Computed values

| crystal | symmetry | case | functional | remark | result | expt. |
|---|---|---|---|---|---|---|
| Ta2CSe | P-6m2 | (11-20) surface, 9.5 Å film | DFT (PBE) | - | density of states within about 0.2 eV of the Fermi level 0.420 states/eV per atom | - |
| zinc-blende NbN | F4̄3m | (110) surface, 16.8 Å thick film | DFT (PBE) | - | mean distance to the nearest neighbour 2.017 Å; distance between the film's outermost nuclei 15.37 Å; shortest distance between two atoms 1.943 Å | - |
| In2Al2PAs3 | Cm | - | DFT-LDA | - | lattice constant a 13.56 Å; lattice constant b 4.079 Å; lattice constant c 7.063 Å; density 4.657 g/cm³; mean distance to the nearest neighbour 2.458 Å; β of the conventional cell 100.0 ° | - |
| B2 AuMg | - | neutral magnesium vacancy, supercell of 32 atoms, under gold-rich conditions | DFT (PBE) | doubtful | defect formation energy 0.47 eV | - |
| rock-salt HfC | Fm3̄m | oxygen at the carbon position, 1 out of 16 | DFT-LDA | - | density of states within about 0.4 eV of the Fermi level 0.172 states/eV per atom | - |
| aluminum antimonide (AlSb) | - | neutral oxygen at an interstitial site, 32-atom supercell | r2SCAN meta-GGA | - | computed widest gap near the Fermi level 1.339 eV; computed gap between filled and empty levels 0.000 eV | undoped AlSb (F-43m): band gap 1.6 eV (300 K) |
| Pt-Al compound Pt₂Al₃ | P3̄m1 | (101̄0) surface, 3.6 Å thick film | DFT (PBEsol) | - | density of states within about 0.2 eV of the Fermi level 0.600 states/eV per atom | - |
| Cd₂SiGeAs₄ | I4̄ | - | r2SCAN meta-GGA | - | bulk modulus 65 GPa | - |
| MoSi2-type Hf₂Cu | I4/mmm | - | DFT-LDA | - | density of states within about 0.2 eV of the Fermi level 0.493 states/eV per atom; mean Fermi velocity 4.416 10⁵ m/s | - |
| tetradymite (Bi₂Te₂S) | R3̄m | two-dimensional structure, 1-layer slab | r²SCAN+D3(BJ) | - | mean distance to the nearest neighbour 3.016 Å; height between the outermost atoms 7.047 Å; lattice constant a 4.244 Å | - |
| bcc Fe | - | (001) surface, 9.8 Å thick film | optB88-vdW | - | net moment 2.38 μB per atom | - |
| Al5P3As2 | R3m | (11-20) surface, 7.9 Å film | MACE-MPA-0 (machine-learned potential) | - | surface energy 0.73 J/m² | - |
| Pb₂SeTe | P1̄ | antimony at the selenium position, 1 out of 8 | AM05 | doubtful: it includes the strain energy of another functional's geometry | substitution energy 1.67 eV | - |
| C15 SrRh₂ | - | neutral strontium vacancy, supercell of 24 atoms, under strontium-rich conditions | DFT (PBEsol) | doubtful | defect formation energy 3.09 eV | - |
| magnesium lanthanum titanium oxide (MgLa₂TiO₆) | P2₁/c | (010) surface, 5.7 Å thick film | DFT-LDA | - | ionization potential 5.47 eV | - |
| titanium platinum silicide (TiPtSi₂) | Pmn2₁ | (100) surface, 8.1 Å thick film | DFT (PBE) | - | density of states within about 0.2 eV of the Fermi level 0.500 states/eV per atom | - |